Within r2SCAN+SOC, Ag6CdGa in P4/mmm is found to have an energy of formation of 0.0 eV per atom.
Within r2SCAN, Ga5NAs3Sb in R3m is found to have an energy of formation of -0.2 eV per atom.
C2N2Se3 in Pnma was studied in r2SCAN+D3(BJ), where its energy of formation equals 0.5 eV per atom.
Zn2Hf2GeO8 in C2/m was studied in MACE-MPA-0+D3(BJ) (machine-learned potential), where its energy of formation equals -2.5 eV per atom.
Within r2SCAN, Cu2Li2MoO4 in C2/m is found to have an energy of formation of -1.3 eV per atom.
Within LAK, Ag2YAsO4 in P2/m (remark: doubtful: it includes the strain energy of another functional's geometry) is found to have an energy of formation of -1.5 eV per atom.
Sb2STe2 in R-3m was studied in rev-vdW-DF2, where its energy of formation equals -0.2 eV per atom.
Cd3Y3AgCuZn in P-6 was studied in r2SCAN, where its energy of formation equals -0.4 eV per atom.
Within PBEsol, Ti3Ga3Al2 in Pmmm is found to have an energy of formation of -0.5 eV per atom.
Ni3Zn3Ga2 in Pmmm was studied in LDA (remark: doubtful: it includes the strain energy of another functional's geometry), where its energy of formation equals -0.3 eV per atom.
PbHgSe2 in I-42d was studied in vdW-DF3-opt2, where its energy of formation equals -0.2 eV per atom.
Fe5Sn2Si in Cmmm was studied in PET-OMat-S (machine-learned potential) (remark: not the ground state), where its energy of formation equals 0.1 eV per atom.
Within r2SCAN+D3(BJ)-ATM+SOC, GaAlBSb3 in Cm (57% unlike-species pairs, P1 ordering) (remark: doubtful: it includes the strain energy of another functional's geometry) is found to have an energy of formation of 0.1 eV per atom.
W2Ta2S5Te3 in P3m1 was studied in rev-vdW-DF2, where its energy of formation equals -0.7 eV per atom.
Within PET-OMat-S (machine-learned potential), MnAl2 in P4/mmm is found to have an energy of formation of -0.2 eV per atom.
Y4AuAsSe2 in P-1 was studied in PET-OMAD-S (machine-learned potential), where its energy of formation equals -1.5 eV per atom.
Within vdW-DF, AgCu7 in Fm-3m is found to have an energy of formation of 0.1 eV per atom.
KB6 in Pm-3m was studied in LDA, where its energy of formation equals 0.0 eV per atom.
Within r2SCAN+rVV10, C40 NbSi2 in P6422 is found to have an energy of formation of -0.6 eV per atom. When NbSi2 (P6422) is measured, the formation enthalpy is -32.1 kcal/mol, or -0.464 eV/atom (298 K).
Within PBEsol, U2Ir2Ga in P4/mbm is found to have an energy of formation of -0.4 eV per atom.
AlCu5 in P2/m was studied in r2SCAN (remark: doubtful: it includes the strain energy of another functional's geometry), where its energy of formation equals -0.1 eV per atom.
Within PET-OMat-S (machine-learned potential), SnV2Te4 in C2/m is found to have an energy of formation of -0.3 eV per atom.
Within BEEF-vdW, PdNi2 in P-3m1 is found to have an energy of formation of 0.1 eV per atom.
NbVN in P4/nmm was studied in BEEF-vdW, where its energy of formation equals -0.8 eV per atom.
Within MACE-MPA-0 (machine-learned potential), Ti5N4 in I4/m is found to have an energy of formation of -1.7 eV per atom.
Within HSE06, YTiMoIr2 in I-4m2 is found to have an energy of formation of -0.7 eV per atom.
Sn4S2SeTe in R3m was studied in r2SCAN, where its energy of formation equals -0.4 eV per atom.
Within SevenNet-l3i5 (machine-learned potential), LiCuSe in P6_3/mmc is found to have an energy of formation of -0.6 eV per atom.
Within r2SCAN, Cd5Se4Te in I4/mmm is found to have an energy of formation of -0.6 eV per atom.
Within PET-OMAD-S (machine-learned potential), Rb2TeCl4Br2 in I4/mmm is found to have an energy of formation of -1.3 eV per atom.
Within MS2, HfTi3CrC5 in R3m (remark: doubtful: it includes the strain energy of another functional's geometry) is found to have an energy of formation of -0.6 eV per atom.
Within HSE06, Hf2CrZn in P4/mmm is found to have an energy of formation of 0.2 eV per atom.